[PBEsol] Si: silicon with 3 B added and 4 Si removed, in charge state −1, structure a0a5e8: energy from the start = 0.01 eV